DFT results

Crystal & Space group & System & Theory & Cell volume per atom [Å3/atom] \\
\hline
TaNiSi & F-43m & -1% biaxial strain in the (001) plane & r²SCAN+rVV10 & 14.6 \\
AlHf2N & C2/m & - & HISS & 15.6 \\
ZrY2C3 & C2/m & - & DFT-PBEsol & 14.7 \\
Zn3Si2GeP6 & C2 & - & DFT (LDA) & 18.6 \\
TiNbMo2 & Pm & - & OFR2 & 16.0 \\
HfTaCu & P4/nmm & - & DFT-PBEsol & 17.0 \\
Cd2SnS3 & P-3m1 & - & DFT-PBEsol & 21.1 \\
CaSr2BaO4 & Cmmm & -1.6% biaxial strain in the (001) plane & DFT-r2SCAN & 16.9 \\